Simulation summary

O5 Sc4 (I4/m, #87), (100) face / r²SCAN / work function 2.79 eV
Pd3 Te1 (I4/mmm, #139), (001) face / r²SCAN / work function 4.36 eV
Cu2 Ga1 O4 (I4₁/amd, #141), (001) face / r²SCAN / work function 6.29 eV
La2ON (R-3m), (10-14) surface / r²SCAN / work function 2.07 eV
Ni1 Pd1 Si2 (P2₁/m, #11), (110) face, no spin / r²SCAN / work function 4.65 eV
Ni5 Pt3 (Immm, #71), (013) face / r²SCAN / work function 4.59 eV
Mo1 N3 Nb1 (Cmcm, #63), (001) face / GGA-PBEsol / work function 3.00 eV
Cd2 Zn1 (P3̄m1, #164), (112̄2) face / r2SCAN+rVV10 / work function 4.10 eV
Si3 W2 (I4/mmm, #139), (001) face / r²SCAN / work function 4.75 eV
S6 Sc2 Ta1 (R3̄, #148), (0001) face / vdW-DF-cx / work function 6.63 eV
Co1 Ga2 Mg2 (I4/mmm, #139), (105) face / r²SCAN / work function 4.10 eV
Fe1 Sc1 Si1 (Pnma, #62), (201) face / r²SCAN / work function 3.88 eV
Cu1 Ga1 Ge1 Ti1 (Pmmm, #47), (011) face / r²SCAN / work function 4.19 eV
Au2 Rh2 Sc3 (I4/mmm, #139), (001) face / r²SCAN / work function 4.67 eV
Ba1 Hf2 N3 (P3̄m1, #164), (011̄3) face / GGA-PBEsol / work function 2.13 eV
C2 Sb2 Ta1 Zr2 (R3̄m, #166), (0001) face / r²SCAN / work function 4.76 eV
Er2Mg2Ru (I4/mmm), (001) surface, another cut / r²SCAN / work function 3.18 eV
Hf3Pt (Pm-3n), (100) surface / r²SCAN / work function 3.66 eV
Bi2 C5 Ca1 Hf6 (R3̄m, #166), (0001) face / r²SCAN / work function 3.13 eV
B5 Mg2 V1 (Cmcm, #63), (170) face / r²SCAN / work function 3.86 eV
cubic SrTaO₃, (100) face / r2SCAN+rVV10 / work function 2.57 eV
Ge6 Ni23 Se4 (C222, #21), (010) face, no spin / r2SCAN+rVV10 / work function 4.54 eV
Ac1 B6 C3 La2 Ni6 (Immm, #71), (011) face, no spin / r²SCAN / work function 2.06 eV
CaBe2Ge2-type LaNi₂As₂, (112) face, no spin / r²SCAN / work function 3.87 eV